Task: estimate the PBE result for orthorhombic ordered Hf₀.₅Ti₀.₅VSe₄ (Cmm2, No. 35).
Answer: formation energy from the elements -0.79 eV per atom

Q: What does PET-OMat-S (machine-learned potential) give for Y2Ga3AlN6 (P3m1)?
A: The formation energy from the elements is -0.68 eV per atom.

Q: What does TPSS give for orthorhombic ordered Ba₀.₅Ca₀.₅ZrO₃ (Amm2, No. 38)?
A: The formation energy from the elements is -3.31 eV per atom.

Q: What does PBEsol give for monoclinic ordered KTa₀.₅Nb₀.₅O₃ (Pm, No. 6)?
A: The formation energy from the elements is -2.70 eV per atom.

Task: estimate the PBEsol result for orthorhombic PbCdSSe (Pmm2, No. 25).
Answer: formation energy from the elements -0.40 eV per atom

Task: estimate the PBE result for cubic ScPt₃B (scandium platinum boride) (Pm3̄m, No. 221).
Answer: formation energy from the elements -0.64 eV per atom

Q: What does PBE give for hexagonal Ca-Co-Ag compound CaCo₂Ag₃ (P6/mmm, No. 191)?
A: The formation energy from the elements is 0.18 eV per atom.

Q: What does PBEsol+D3(BJ) give for orthorhombic InGaAlN₃ (indium gallium aluminum nitride) (Imm2, No. 44) (remark: doubtful: it includes the strain energy of another functional's geometry)?
A: The formation energy from the elements is -0.67 eV per atom.